DFT results

* monoclinic NaInSnCl4 (P21/m): r²SCAN+rVV10 nearest neighbours (Sn–Cl) 2.49 Å, nearest neighbours (Na–Cl) 2.59 Å, nearest neighbours (In–Cl) 2.71 Å
* tetragonal SrY3Mg4 (P4/mmm): r2SCAN meta-GGA nearest neighbours (Y–Mg) 3.31 Å, nearest neighbours (Sr–Mg) 3.45 Å
* rhombohedral ZrRh4Zn3 (R-3m): r2SCAN meta-GGA nearest neighbours (Rh–Zn) 2.57 Å, nearest neighbours (Zr–Rh) 2.68 Å
* monoclinic Sr2PtIn2 (C2/m): r2SCAN meta-GGA nearest neighbours (Pt–In) 2.73 Å, nearest neighbours (Sr–Pt) 3.29 Å
* rhombohedral Na2AgYI6 (R3): r²SCAN+rVV10 nearest neighbours (Ag–I) 2.77 Å, nearest neighbours (Y–I) 2.97 Å, nearest neighbours (Na–I) 3.07 Å
* monoclinic FrCoP (C2/m): r²SCAN+rVV10 nearest neighbours (Co–P) 2.18 Å, nearest neighbours (Fr–P) 3.47 Å
* orthorhombic Co2NiZn8 (Immm): r2SCAN meta-GGA nearest neighbours (Ni–Zn) 2.46 Å, nearest neighbours (Co–Zn) 2.50 Å, nearest neighbours (Zn–Zn) 2.52 Å
* monoclinic PbGdAgS3 (C2/m): r2SCAN meta-GGA nearest neighbours (Ag–S) 2.54 Å, nearest neighbours (Gd–S) 2.76 Å, nearest neighbours (Pb–S) 3.00 Å
* rhombohedral Ca5Al2 (R-3m): r2SCAN meta-GGA nearest neighbours (Ca–Al) 3.18 Å, nearest neighbours (Ca–Ca) 3.49 Å
* tetragonal Ba2Sc2Sb2P (I4/mmm): r²SCAN+rVV10 nearest neighbours (Sc–P) 2.48 Å, nearest neighbours (Ba–P) 3.07 Å, nearest neighbours (Sc–Sb) 3.22 Å
* tetragonal Pt2CuGa (I4/mmm): r2SCAN meta-GGA nearest neighbours (Pt–Cu) 2.65 Å, nearest neighbours (Pt–Ga) 2.65 Å
* tetragonal Tl2AgMnCl6 (I4/m): r²SCAN+U+rVV10 nearest neighbours (Mn–Cl) 2.42 Å, nearest neighbours (Ag–Cl) 2.56 Å, nearest neighbours (Tl–Cl) 3.30 Å
* orthorhombic Rb2CoFeSe4 (Fddd): r²SCAN+rVV10 nearest neighbours (Co–Se) 2.33 Å, nearest neighbours (Fe–Se) 2.34 Å, nearest neighbours (Rb–Se) 3.51 Å
* monoclinic Rb2K3TeO6 (C2/m): r2SCAN meta-GGA nearest neighbours (Te–O) 1.94 Å, nearest neighbours (K–O) 2.63 Å, nearest neighbours (Rb–O) 2.82 Å
* tetragonal Sr2Au4Ga3Sn (P-4m2): r2SCAN meta-GGA nearest neighbours (Au–Ga) 2.55 Å, nearest neighbours (Au–Sn) 2.75 Å, nearest neighbours (Sr–Au) 3.44 Å
* CaMg4Cu2 (Cmmm): r2SCAN meta-GGA nearest neighbours (Cu–Cu) 2.37 Å, nearest neighbours (Mg–Cu) 2.68 Å, nearest neighbours (Ca–Cu) 3.26 Å
* monoclinic Rb2Mo3O10 (C2/c): r2SCAN meta-GGA nearest neighbours (Mo–O) 1.71 Å, nearest neighbours (Rb–O) 2.90 Å
* monoclinic KSn(C2O4)F (P21/c): r²SCAN+rVV10 nearest neighbours (C–O) 1.23 Å, nearest neighbours (Sn–F) 2.03 Å, nearest neighbours (K–F) 2.64 Å
* monoclinic Sr2Ni(BO3)2 (C2/m): r²SCAN+U nearest neighbours (B–O) 1.37 Å, nearest neighbours (Ni–O) 2.07 Å, nearest neighbours (Sr–O) 2.57 Å
* BaRh4Si4 (I4/m): r2SCAN meta-GGA nearest neighbours (Rh–Si) 2.32 Å, nearest neighbours (Ba–Si) 3.49 Å
* KGdZnS3 (Cmcm): r²SCAN+rVV10 nearest neighbours (Zn–S) 2.29 Å, nearest neighbours (Gd–S) 2.76 Å, nearest neighbours (K–S) 3.21 Å
* tetragonal BaPt4In6 (I-42m): r2SCAN meta-GGA nearest neighbours (Pt–In) 2.66 Å, nearest neighbours (Ba–Pt) 3.39 Å
* tetragonal Nb2Cu (P4/nmm): r2SCAN meta-GGA nearest neighbours (Cu–Cu) 2.62 Å, nearest neighbours (Nb–Cu) 2.66 Å, nearest neighbours (Nb–Nb) 2.82 Å
* tetragonal Cs2PtF5 (P4/mmm): r2SCAN meta-GGA nearest neighbours (Pt–F) 1.98 Å, nearest neighbours (Cs–F) 3.17 Å
* Fr5AgO2Se (P4/mmm): r²SCAN+rVV10 nearest neighbours (Ag–O) 2.01 Å, nearest neighbours (Fr–O) 2.93 Å, nearest neighbours (Fr–Se) 3.92 Å
* monoclinic HfVSe4 (P2/m): r²SCAN+rVV10 nearest neighbours (V–Se) 2.53 Å, nearest neighbours (Hf–Se) 2.63 Å
* tetragonal Sc5RuGa4 (P4/mmm): r2SCAN meta-GGA nearest neighbours (Sc–Ru) 2.77 Å, nearest neighbours (Sc–Ga) 2.87 Å
* orthorhombic Sr2Au3In2 (Cmcm): r2SCAN meta-GGA nearest neighbours (Au–Au) 2.70 Å, nearest neighbours (Au–In) 2.82 Å, nearest neighbours (Sr–Au) 3.20 Å
* rhombohedral BaCaAg17 (R3m): r2SCAN meta-GGA nearest neighbours (Ag–Ag) 2.77 Å, nearest neighbours (Ca–Ag) 3.34 Å, nearest neighbours (Ba–Ag) 3.43 Å
* rhombohedral LaMgAg4In2 (R-3m): r2SCAN meta-GGA nearest neighbours (Mg–Ag) 2.73 Å, nearest neighbours (Ag–In) 2.79 Å, nearest neighbours (La–Ag) 3.25 Å
* tetragonal In2TeSe (I41/amd): r²SCAN+rVV10 nearest neighbours (In–Se) 2.87 Å, nearest neighbours (In–Te) 3.02 Å
* Ca3Zn2 (Immm): r2SCAN meta-GGA nearest neighbours (Zn–Zn) 2.49 Å, nearest neighbours (Ca–Zn) 3.20 Å